First-principles data

Compound	Space group	Functional	Remark	ZrWN₂–HfWN₂ mixing energy (P3 endmembers as reference) [meV/atom]
Hf2 N6 W3 Zr1	P3	PBE	doubtful: it includes the strain energy of another functional's geometry	-1.041